Calculated properties

TiNiGe (Pnma) by DFT-PBE → formation energy -0.7 eV/atom
(110) ordered Ge0.5Si0.5O2 surface (C2221, #20), thickness t = 15.2 Å by MACE-MPA-0 (machine-learned potential) → surface energy γ 0.9 J m-2
(11-20) Rb2LiFeF6 surface (P-3m1, #164), thickness t = 12.1 Å by DFT-PBE → largest atomic spin magnetic moment 3.911 Bohr magnetons
(100) TaMoC2 surface (Imm2, #44), thickness t = 4.4 Å by DFT-r2SCAN → E_vac − EF 4.1 eV
TlScS2 (P63/mmc, #194), substitutional Cd impurity at the Sc site (CdSc), doped at 1 in 8, biaxially strained by +1% in the (0001) plane by DFT-PBEsol → length of lattice vector a 3.766 Å, cell length c 14.54 Å, average bond length at the dopant site (6 nearest neighbors) 2.670 Å, volumetric strain based on volume per atom -0.669 %
(11-20) Ge3C surface (R3m, #160), thickness t = 3.6 Å by DFT (LDA) → mean nearest-neighbour distance 1.999 Å, film thickness (nucleus to nucleus) 2.982 Å, shortest interatomic distance d_min 1.850 Å
(100) In6Al surface (C2/m, #12), thickness t = 17.5 Å by DFT-PBE → surface energy γ 0.3 J m-2
YSc2N3 (Immm), (010) surface, 9.4 Å film by PET-MAD-S 1.6 (machine-learned potential) → surface energy γ 1.2 J m-2
(100) Ni2MnGa surface (I4/mmm, #139), thickness t = 3.8 Å by DFT-PBE → total magnetic moment per atom 1.1 Bohr magnetons per atom
Cu3SnO4, atomically thin sheet by PBE+D3(BJ) → electronic DOS in a window of about ±0.4 eV centered on the Fermi energy 0.425 states/eV per atom
NbW2MoSe8 (Pmm2, #25), neutral Mo antisite on the W site (MoW) (site 1 of 2), 24-site supercell, all Δμ = 0 relative to the elemental phases by SevenNet-0 (machine-learned potential) (remark: doubtful: it includes the strain energy of another functional's geometry) → formation enthalpy -0.3 eV
Al2InGa3Sb6 (P31m), (10-10) surface, 6.6 Å film by DFT-r2SCAN → ionisation energy 5.2 eV
Hf2MoWO10 (Pm) by MACE-MPA-0 (machine-learned potential) → Hill shear modulus 12.61 GPa, Young's modulus E in the Hill approximation 32.66 GPa, maximum zone-centre phonon frequency ω_max of the modelled cell 952.9 cm-1, Poisson's ratio (Hill) 0.295, longitudinal sound velocity vl (polycrystalline) 2.879 km/s, polycrystalline shear wave velocity 1.554 km/s
WMo2S6, atomically thin sheet by rev-vdW-DF2 → EA 4.3 eV
ZrTaC2 (P4/mmm, #123), substitutional Ti impurity at the Ta site (TiTa), doped at 1 in 8, biaxially strained by -1.6% in the (001) plane by DFT-PBE → substitution energy E_sub -0.3 eV
Ca2N, (11-20) thin film, ~9 Å thick, outermost Ca replaced by Ba by r²SCAN+rVV10 → E_vac − EF 2.3 eV
(001) BC8 C surface, hydrogen-terminated film, 8.9 Å thick by DFT-PBEsol → ionisation energy 3.4 eV
hcp Mg (P63/mmc) by DFT (LDA) → electronic DOS in a window of about ±0.4 eV centered on the Fermi energy 0.386 states/eV per atom
Ge3STe2 (Cm, #8), neutral H in an interstitial position (H_i), 24-atom supercell by optB88-vdW → calculated ε(lowest unoccupied) − ε(highest occupied) 0.000 eV
TiSnSe4 (P2/m, #10), atomically thin sheet, 2 layers thick by DFT (LDA) → E_vac − EF 6.0 eV
InAlGaSbAs2 (C2, #5) by r²SCAN+D3(BJ) (remark: doubtful: it includes the strain energy of another functional's geometry) → enthalpy of mixing ΔH_mix from the Imm2 end members InAl2SbAs2 and InGa2SbAs2 2.079 meV per atom
In3PSb2 (P3m1), Hg substituting for In (next to 4 Sb), 1 in 12 by optB88-vdW (remark: doubtful: it includes the strain energy of another functional's geometry) → substitution energy E_sub 0.5 eV
(110) half-Heusler MnPtSb surface, thickness t = 4.3 Å by DFT-PBE → total magnetic moment per atom 1.4 Bohr magnetons per atom
SiC (C2/m, #12), substitutional B impurity at the C site (BC), sublattice concentration 1/14 by PBE+D3(BJ) → length of lattice vector a 3.716 Å, length of lattice vector b 9.766 Å, cell length c 3.160 Å, mean dopant–nearest-neighbour distance 1.473 Å, volumetric strain based on volume per atom -0.019 %